Simulation summary

With DD-PBE0 on HSE06 geometries, we obtain for a nearest-neighbor V_{O}–V_{Zr} pair in monoclinic HZO (space group Pc) (polar orthorhombic phase, Hf and Zr in alternate (001) planes, charge -1, spin 1/2, on the O site with 1 Hf and 2 Zr at a mean 2.11 Å, about C1 symmetry, nucleus: Zr with 7 O at 2.07 to 2.27 Å, 3.79 Å from the atom with the most spin) (remark: this charge is never the stable one; the isotropic part lacks core polarization) a Zr-91 spin-dipolar hyperfine constant A_dip (A∥ = A_iso + 2A_dip) of -1.30 MHz.